| formula | system | functional | remark | result |
|---|---|---|---|---|
| CCHCHCHC(a) → CCHCHCC(a) + H(a) on the Cu(111) facet | - | optB88-vdW//rev-vdW-DF2 | the same calculation in rev-vdW-DF2 missed its lab check; a much lower path may exist | transition-state energy relative to the adsorbed reactant 1.84 eV |
| Mo(NH₂)(CO)₃* → Mo(NH)(CO)₃* + H* on the Mo/N-terminated β-Mo₂N(001) surface | - | RPBE//rev-vdW-DF2 | - | transition-state energy relative to the adsorbed reactant 1.21 eV |
| the reaction cyclo[CCCHCHCHCH]* → CCHCHCHCHC* on Ru(0001) | - | RPBE//rev-vdW-DF2 | - | transition-state energy relative to the adsorbed reactant 0.83 eV |
| reaction (Cp)* → cyclo[CCHCHCHCH]* + H* on Si-terminated CoSi2(111) precovered with 2.0 Co(Cp) per nm² | 1.49 nm² cell | r²SCAN+rVV10//rev-vdW-DF2 | the same calculation in rev-vdW-DF2 missed its lab check on clean surfaces' barriers | transition-state energy relative to the adsorbed reactant 0.32 eV; Ea of the reverse step, with the products adsorbed apart as the reference 0.77 eV |